Simulation summary

Crystal; Theory; Calculated band gap [eV]
antifluorite Na₂S; GGA-PBEsol; 2.4